DFT results

* Er2FeCo2 (Cmce), (021) surface: DFT (r2SCAN) surface energy γ 1.53 J m-2
* NaCu4Sb2 (0001) (R-3m, rhombohedral): DFT (r2SCAN) surface energy γ 0.35 J m-2
* Y2Co7 (R-3m), (10-14) surface: DFT (r2SCAN) surface energy γ 1.87 J m-2
* Cu3VO6 (130) (Cmc21, orthorhombic): r2SCAN+U surface energy γ 0.37 J m-2
* Zr5N2 (31-1) (C2/c, monoclinic): DFT (r2SCAN) surface energy γ 2.14 J m-2
* Sm3GaC (100) (Pm-3m, cubic): DFT (r2SCAN) surface energy γ 0.97 J m-2
* MnFe4Ga (P3m1), (0001) surface: DFT (r2SCAN) surface energy γ 2.07 J m-2
* Pt5HgP (113) (P4/mmm, tetragonal): DFT (r2SCAN) (remark: perhaps lowered by a distortion) surface energy γ 1.37 J m-2